First-principles data

When Sc8Zr2LiZn (I4/mmm, No. 139) is calculated with HSEsol, the electronic density of states near the Fermi level (within about 0.4 eV) is 0.869 states/eV per atom.

When Ba2CdSe2F2 (P-4m2, No. 115) is calculated with PET-MAD-S 1.6 (machine-learned potential) (remark: without LO-TO splitting), the top zone-centre optical mode is 285 cm^-1.

When Ca2MgPAs (Cmc2_1, No. 36) (+0.8% biaxial strain parallel to (010)) is calculated with DFT (PBEsol), the static dielectric constant is 16.3.

We ran MACE-MPA-0 (machine-learned potential) on YPtAuAg (F222, No. 22) (remark: doubtful: it relaxed to a cell whose proportions differ from the given one's by over 8%) and found that its largest normal-mode wavenumber at the simulation cell's Brillouin-zone center is 166.1 cm^-1.